Calculated properties

Within TASK, an interstitial H atom close to the interface of amorphous Al2O3 with single-layer MoS2 (2.4 Å into the amorphous Al2O3 from interface 1, bonded to 1 O at charge +1, bonded to 1 H at charge -1) (remark: one site in one model; one charge is only metastable; its depth differs with its charge; the same calculation in HSE06 missed its lab check) is found to have a +1/0 transition energy above the valence-band top of single-layer MoS2 of 4.39 eV.
Within HSE06 hybrid DFT, the N–B complex (N_i–B_Al) in 2H-AlN (charge +2, spin 1/2, about Cs symmetry, nucleus: Al with 4 N at 1.85 to 1.94 Å, 2.74 Å from the atom with the most spin, mean of 2 alike) (remark: the isotropic part lacks core polarization) is found to have an isotropic hyperfine parameter a for ²⁷Al of 40.2 MHz and a ²⁷Al anisotropic hyperfine constant b (A∥ = a + 2b) of 4.04 MHz.
Within PBEsol ΔSCF on r²SCAN+rVV10 geometries, a surface Ti atom (bonded to 5 N, and to C of the adsorbate; level with the adsorbate-free surface's top heavy atom) beside intact adsorbed CF3 on bare TiN(100) surface (coverage 0.86 per nm²) (remark: its lab check passed, but had no case like this) is found to have a ΔEB(Ti 2p3/2) relative to the substrate line of 0.11 eV.
Within rev-vdW-DF2, solid Cr(tmeda)(BH4)2 (molecular crystal, space group C2/c, 2 formula units per primitive cell) (remark: this method missed its lab check on differences between like compounds; melting and decomposition are ignored; this method overstates metal-organics' vapor pressures, on average over tenfold; this functional's sublimation energies depend on the pseudopotentials) is found to have a log10 of the 25 °C saturation vapor pressure in Pa of -10.2, a log10 of the 250 °C saturation vapor pressure in Pa of 0.9, a log10 of the 300 °C saturation vapor pressure in Pa of 2.2, a log10 of the 350 °C saturation vapor pressure in Pa of 3.2 and a T_sub at a vapor pressure of 1 Torr of 571 K.
A triangular Rh island of 6 atoms on the (111) surface of Rh [Fm-3m, no. 225] (unreconstructed, one layer high on the crystal's own sites, 6×6 cell, bounded by B steps (triangular microfacets)) was studied in DFT (PBEsol), where its relaxation-induced stabilization energy equals 0.53 eV, its average bond length in the island equals 2.563 angstrom and its mean height ⟨h⟩ measured from the clean terrace equals 2.07 angstrom.
Within r2SCAN meta-GGA, a Ga atom (bonded to 5 O; 3.16 Å from the defect) at an O vacancy with one H 3.4 Å away (charge -1; as H on metal; the missing O was bonded to 2 Ga and 2 Zn; the metals nearest to the vacant site are Zn at 1.3 Å, Zn at 1.6 Å, Ga at 2.3 Å, In at 2.8 Å and Ga at 3.2 Å) in amorphous phase of InGaZnO4 (3 K/ps quench) (remark: not checked against measurements; a learned potential made the glass; it may ionize in a larger cell; metals trap two of the electrons, and in HSE06 such forms are almost never as stable as charge +1; without the cell's charged background, about 0.2 eV higher per unit of positive charge; with the core hole its sign may differ) is found to have an initial-state Ga 1s core-level shift (CLS) from the mean Ga binding energy in the defect-free film of -0.24 eV and an initial-state ΔBE(Ga 1s) vs. the same atom without the defect of -0.16 eV.
Within r²SCAN+rVV10, O3 on bare TiO2 anatase (001) (coverage 0.78 per nm², intact) (remark: the real surface's reconstruction is left out; the surface is metastable, as it has a lower form; at best metastable, as a reacted form is lower in r2SCAN+rVV10; a bond of the surface opens) is found to have an E_def,surf of 2.59 eV, an energy cost of distorting the adsorbate from its free geometry to its adsorbed geometry of 1.03 eV, an interaction energy between the distorted adsorbate and distorted surface of -5.05 eV, a nonlocal correlation contribution to the adsorption energy (dispersion) of -0.17 eV, a change in zero-point energy upon adsorption of 0.05 eV and a highest adsorbate harmonic frequency of 946 cm⁻¹.
Within ωB97M-V//ωB97X-D3(BJ), the gas-phase dissociation YCp2Br → YCp2 + Br (remark: not checked against measurements) is found to have a bond strength (BDE, 0 K) of 4.92 eV.